Simulation summary

Q: What does GGA-PBEsol give for AgInTe2 (silver indium ditelluride) in P3m1, trigonal ((0001) in-plane biaxial strain of -0.8%)?
A: The density of states within about 0.2 eV of the Fermi level is 0.186 states/eV per atom, the mean Fermi velocity is 2.859 10⁵ m/s, the energy relative to the unstrained cell is 1.044 meV/atom and the mean in-plane stress, positive in tension is -0.629 GPa.

Q: What does DFT-LDA give for eta2-AlCu in C2/m (+1.5% biaxial strain in the (001) plane)?
A: The density of states within about 0.2 eV of the Fermi level is 0.212 states/eV per atom.

Q: What does GGA-PBEsol give for Ge3Sn4 in P-3m1, trigonal?
A: The density of states within about 0.2 eV of the Fermi level is 0.504 states/eV per atom.

Task: estimate the vdW-DF-cx result for HfAu4Cd intermetallic in C2/m, monoclinic.
Answer: density of states within about 0.2 eV of the Fermi level 0.319 states/eV per atom

Q: What does MS2 give for the tantalum aluminum germanide TaAlGe in Cmcm, orthorhombic (same cell size and shape as HfAlGe)?
A: The density of states within about 0.2 eV of the Fermi level is 0.314 states/eV per atom.

Q: What does DFT-LDA give for Mn2PtIn3 intermetallic in P4/mmm, tetragonal (same cell size and shape as Mn2NiIn3)?
A: The density of states within about 0.2 eV of the Fermi level is 0.677 states/eV per atom, the spin polarisation near the Fermi level is -4.75 % and the largest spin moment on one atom is 2.988 μB.

Q: What does r2SCAN+D3(BJ) give for Ca5Au4Mg intermetallic in P4/mmm, tetragonal?
A: The density of states within about 0.2 eV of the Fermi level is 0.651 states/eV per atom.

Q: What does DFT-LDA give for LiO2 (lithium superoxide) in P42/mnm, tetragonal?
A: The density of states within about 0.2 eV of the Fermi level is 0.862 states/eV per atom and the energy relative to the Pnnm structure is 235.0 meV/atom.

Q: What does N12 give for VFe5 intermetallic in Cmmm, orthorhombic (remark: doubtful)?
A: The density of states within about 0.2 eV of the Fermi level is 0.772 states/eV per atom, the spin polarisation near the Fermi level is 11.62 % and the largest spin moment on one atom is 2.145 μB.

Q: What does M06-SX give for Cd2ScPd3 in P4/mmm?
A: The density of states within about 0.2 eV of the Fermi level is 0.252 states/eV per atom.

Q: What does rev-vdW-DF2 give for CaPt2Au4 in I4/mmm?
A: The density of states within about 0.2 eV of the Fermi level is 0.411 states/eV per atom.

Q: What does HSE give for the titanium molybdenum indium carbide TiMoInC in P63mc, hexagonal?
A: The density of states within about 0.2 eV of the Fermi level is 0.300 states/eV per atom.

Q: What does rMS-RPBEl give for PtNi4Al5 intermetallic in P4/m, tetragonal ((001) in-plane biaxial strain of -2%)?
A: The density of states within about 0.2 eV of the Fermi level is 0.400 states/eV per atom.

Task: estimate the LAK result for MoCu3S4 in P-43m (on the lattice of MoCu3Se4).
Answer: density of states within about 0.2 eV of the Fermi level 0.501 states/eV per atom, spin polarisation near the Fermi level 100 % and largest spin moment on one atom 0.830 μB

Q: What does r2SCAN+rVV10 give for bcc strontium ((111) biaxial strain, ε∥ = +1.5%, ε⊥ = 0)?
A: The density of states within about 0.2 eV of the Fermi level is 1.583 states/eV per atom, the mean Fermi velocity is 2.935 10⁵ m/s, the energy relative to the unstrained cell is 2.583 meV/atom and the mean in-plane stress, positive in tension is 0.453 GPa.

Q: What does TM give for the strontium platinum oxide SrPt2O6 in P-31m, trigonal?
A: The density of states within about 0.2 eV of the Fermi level is 1.060 states/eV per atom.

Task: estimate the DFT-LDA result for FeNi2Sb in Fm-3m (remark: not the ground state).
Answer: density of states within about 0.2 eV of the Fermi level 1.233 states/eV per atom, mean Fermi velocity 2.386 10⁵ m/s, spin polarisation near the Fermi level -63.41 % and largest spin moment on one atom 2.699 μB

Task: estimate the DFT-LDA result for Ag2Zn3Al3 intermetallic in R32, rhombohedral (remark: doubtful).
Answer: density of states within about 0.2 eV of the Fermi level 0.168 states/eV per atom

Q: What does r²SCAN give for MnRuZn4 intermetallic in Immm, orthorhombic (remark: not the ground state)?
A: The density of states within about 0.2 eV of the Fermi level is 0.344 states/eV per atom, the spin polarisation near the Fermi level is -10.89 %, the shear modulus (Hill average) is 72.63 GPa, the Young's modulus (Hill average) is 184.8 GPa, the largest spin moment on one atom is 4.024 μB and the Poisson's ratio (Hill average) is 0.272.

Q: What does BLYP give for Cu8AgAu in P2/m?
A: The density of states within about 0.2 eV of the Fermi level is 0.279 states/eV per atom.

Task: estimate the GGA-PBEsol result for Sr2Au3AlPb4 intermetallic in P-4m2, tetragonal (same cell size and shape as Sr2Au3AlGe4).
Answer: density of states within about 0.2 eV of the Fermi level 0.322 states/eV per atom

Task: estimate the WC result for the vanadium cobalt germanide VCo2Ge in Fm-3m, cubic.
Answer: density of states within about 0.2 eV of the Fermi level 1.158 states/eV per atom, mean Fermi velocity 1.640 10⁵ m/s, spin polarisation near the Fermi level 27.54 % and largest spin moment on one atom 1.002 μB

Task: estimate the GGA-PBEsol result for the hafnium indium sulfide HfInS2 in R-3m, rhombohedral.
Answer: density of states within about 0.2 eV of the Fermi level 0.398 states/eV per atom and mean Fermi velocity 6.229 10⁵ m/s

Task: estimate the WC result for AsLu4Te3 in Cmmm, orthorhombic (pressure: 1.5 GPa).
Answer: density of states within about 0.2 eV of the Fermi level 0.396 states/eV per atom